First-principles data

ZrSe<sub>2</sub> (space group P2<sub>1</sub>/m, monoclinic) by GGA-PBEsol => modulus of rigidity (Hill average) 32.12 GPa, VRH-averaged elastic modulus E 83.41 GPa, Hill-averaged Poisson ratio 0.298, polycrystalline longitudinal sound velocity 4.274 km s⁻¹, transverse wave speed c<sub>T</sub> in a polycrystalline solid 2.292 km s⁻¹
Sc6InYN8 (space group R3m) by GGA-PBEsol => modulus of rigidity (Hill average) 141.2 GPa, VRH-averaged elastic modulus E 343.4 GPa, elastic tensor component C<sub>11</sub> 403.2 GPa, elastic tensor component C<sub>12</sub> 106.2 GPa, elastic tensor component C<sub>13</sub> 98.73 GPa
SnPbTe<sub>2</sub> (space group P4/mmm, tetragonal) by PET-OMAD-S (machine-learned potential) => modulus of rigidity (Hill average) 21.03 GPa, VRH-averaged elastic modulus E 54.22 GPa, highest zone-center phonon frequency of the computed cell 83.18 cm⁻¹, mixing enthalpy with respect to Fm-3m PbTe and Fm-3m SnTe 4.980 meV/atom, Hill-averaged Poisson ratio 0.289, polycrystalline longitudinal sound velocity 3.082 km s⁻¹
Y4LiZn (space group P4/mmm) by MACE-MPA-0 (machine-learned potential) => modulus of rigidity (Hill average) 21.80 GPa, VRH-averaged elastic modulus E 54.23 GPa, elastic tensor component C<sub>11</sub> 69.87 GPa, elastic tensor component C<sub>12</sub> 22.18 GPa, elastic tensor component C<sub>13</sub> 25.13 GPa, elastic tensor component C<sub>33</sub> 41.41 GPa
AgCuSn (space group I4/mmm) by PET-OMAD-S (machine-learned potential) => modulus of rigidity (Hill average) 9.93 GPa, VRH-averaged elastic modulus E 28.72 GPa, elastic tensor component C<sub>11</sub> 116.0 GPa, elastic tensor component C<sub>12</sub> 61.07 GPa, elastic tensor component C<sub>13</sub> 73.16 GPa, elastic tensor component C<sub>33</sub> 154.1 GPa
Mn<sub>2</sub>OsAl<sub>3</sub> (space group P4/mmm, tetragonal) by HSE (remark: doubtful) => modulus of rigidity (Hill average) 90.53 GPa, VRH-averaged elastic modulus E 216.6 GPa, elastic tensor component C<sub>11</sub> 223.9 GPa, elastic tensor component C<sub>12</sub> 90.50 GPa, elastic tensor component C<sub>13</sub> 79.59 GPa, elastic tensor component C<sub>33</sub> 148.8 GPa
YTlTeS (space group C2/m, monoclinic) by PET-OMAD-S (machine-learned potential) => modulus of rigidity (Hill average) 22.68 GPa, VRH-averaged elastic modulus E 57.09 GPa, highest zone-center phonon frequency of the computed cell 247.4 cm⁻¹, mixing enthalpy with respect to R-3m YTlTe<sub>2</sub> and R-3m YTlS<sub>2</sub> 7.359 meV/atom, Hill-averaged Poisson ratio 0.259, polycrystalline longitudinal sound velocity 3.248 km s⁻¹
Sr<sub>4</sub>SeSBr<sub>4</sub> (space group C2/m, monoclinic) by PET-MAD-S 1.6+D3(BJ) (machine-learned potential) => modulus of rigidity (Hill average) 13.20 GPa, VRH-averaged elastic modulus E 33.30 GPa, highest zone-center phonon frequency of the computed cell 217.8 cm⁻¹, mixing enthalpy with respect to R-3m Sr<sub>2</sub>SeBr<sub>2</sub> and R-3m Sr<sub>2</sub>SBr<sub>2</sub> 2.664 meV/atom, Hill-averaged Poisson ratio 0.262
CdZn<sub>5</sub>S<sub>4</sub>Se<sub>2</sub> (space group P3m1, trigonal) by Stillinger-Weber (force field) => modulus of rigidity (Hill average) 33.70 GPa, VRH-averaged elastic modulus E 88.73 GPa, elastic tensor component C<sub>11</sub> 125.1 GPa, elastic tensor component C<sub>12</sub> 56.47 GPa, elastic tensor component C<sub>13</sub> 56.22 GPa, elastic tensor component C<sub>33</sub> 138.3 GPa
ScZrPd<sub>4</sub>Ga<sub>2</sub> (space group P-6m2, hexagonal) by MACE-MPA-0 (machine-learned potential) => modulus of rigidity (Hill average) 43.30 GPa, VRH-averaged elastic modulus E 116.5 GPa, elastic tensor component C<sub>11</sub> 194.2 GPa, elastic tensor component C<sub>12</sub> 104.9 GPa, elastic tensor component C<sub>13</sub> 81.65 GPa, elastic tensor component C<sub>33</sub> 205.5 GPa
Pd<sub>2</sub>Cu<sub>2</sub>InSn (space group I4mm, tetragonal) by PET-OMAD-S (machine-learned potential) => modulus of rigidity (Hill average) 31.47 GPa, VRH-averaged elastic modulus E 86.89 GPa, elastic tensor component C<sub>11</sub> 148.7 GPa, elastic tensor component C<sub>12</sub> 114.2 GPa, elastic tensor component C<sub>13</sub> 108.2 GPa, elastic tensor component C<sub>33</sub> 137.4 GPa
Ga<sub>5</sub>P<sub>2</sub>AsSb<sub>2</sub> (space group R3m, rhombohedral) by MACE-MPA-0 (machine-learned potential) => modulus of rigidity (Hill average) 30.27 GPa, VRH-averaged elastic modulus E 77.73 GPa, elastic tensor component C<sub>11</sub> 100.3 GPa, elastic tensor component C<sub>12</sub> 36.17 GPa, elastic tensor component C<sub>13</sub> 35.49 GPa, elastic tensor component C<sub>33</sub> 127.4 GPa
YHfB<sub>4</sub> (space group P6/mmm, hexagonal) by PET-OMat-S (machine-learned potential) => modulus of rigidity (Hill average) 198.8 GPa, VRH-averaged elastic modulus E 445.9 GPa, elastic tensor component C<sub>11</sub> 473.8 GPa, elastic tensor component C<sub>12</sub> 27.68 GPa, elastic tensor component C<sub>13</sub> 97.51 GPa, elastic tensor component C<sub>33</sub> 376.2 GPa
GaGe2Sb (space group I-42d) by HSE => modulus of rigidity (Hill average) 40.45 GPa, VRH-averaged elastic modulus E 98.39 GPa, elastic tensor component C<sub>11</sub> 96.43 GPa, elastic tensor component C<sub>12</sub> 39.42 GPa, elastic tensor component C<sub>13</sub> 37.57 GPa, elastic tensor component C<sub>33</sub> 97.94 GPa
Cs<sub>2</sub>S<sub>2</sub>O<sub>5</sub> (space group P1, triclinic) by SevenNet-l3i5 (machine-learned potential) => modulus of rigidity (Hill average) 4.37 GPa, VRH-averaged elastic modulus E 11.65 GPa, highest zone-center phonon frequency of the computed cell 1072 cm⁻¹, Hill-averaged Poisson ratio 0.332, polycrystalline longitudinal sound velocity 2.403 km s⁻¹, transverse wave speed c<sub>T</sub> in a polycrystalline solid 1.205 km s⁻¹
HfPt6Ga (space group P4/mmm) by PET-OMat-S (machine-learned potential) => modulus of rigidity (Hill average) 72.59 GPa, VRH-averaged elastic modulus E 195.0 GPa, elastic tensor component C<sub>11</sub> 328.4 GPa, elastic tensor component C<sub>12</sub> 122.0 GPa, elastic tensor component C<sub>13</sub> 170.0 GPa, elastic tensor component C<sub>33</sub> 283.1 GPa